DFT results

## amorphous SiO2 with 4.1 OH per nm², MoO2Cl2 adsorbed on a full inhibitor layer of HCOOH (bound by HCOOH + OH* → CHO2* + H2O; 4.1 per nm²), 1.45 nm² cell
transition-state theory on ωB97M-V//r²SCAN+rVV10 results
remark: not checked against measurements; one patch of a glass that a learned potential made; the slab has a lower form; with estimated vibrations
activation energy for molecular desorption from the Arrhenius equation at 400 °C: 0.86 eV
log10(k_des/s⁻¹) for molecular desorption at 250 °C: 8.1
log10(k_des/s⁻¹) for molecular desorption at 400 °C: 10.0
log10(k_des/s⁻¹) for molecular desorption at 550 °C: 11.2

## a-Si3N4 with 4.3 NH2/nm² and 4.3 NH/nm², tricarbonyl(trimethylenemethane)ruthenium adsorbed on a full inhibitor layer of 1,2,4-triazole (bound by triazole + NH2* → C2H2N3* + NH3; 3.4 per nm²), less one molecule per cell,, 1.16 nm² supercell
transition-state theory on HSE06-D3(BJ)//r²SCAN+rVV10 results
remark: not checked against measurements; one patch of a glass that a learned potential made; the slab has a lower form; with estimated vibrations
activation energy for molecular desorption from the Arrhenius equation at 250 °C: 0.69 eV
log10(k_des/s⁻¹) for molecular desorption at 150 °C: 9.4
log10(k_des/s⁻¹) for molecular desorption at 250 °C: 10.9
log10(k_des/s⁻¹) for molecular desorption at 350 °C: 12.0

## bare Ru(0001) surface, (cyclopentadienyl)tris(dimethylamido)hafnium adsorbed on a full inhibitor layer of pyridine (bound by pyridine → pyridine*; 2.5 per nm²), less one molecule per cell,, 1.57 nm² supercell
transition-state theory on r²SCAN+rVV10 results
remark: not checked against measurements; with estimated vibrations
activation energy for molecular desorption from the Arrhenius equation at 250 °C: 2.09 eV
log10 of the prefactor of molecular desorption in s⁻¹ at 250 °C: 23.9
log10(k_des/s⁻¹) for molecular desorption at 150 °C: -1.0
log10(k_des/s⁻¹) for molecular desorption at 250 °C: 3.8
log10(k_des/s⁻¹) for molecular desorption at 350 °C: 7.0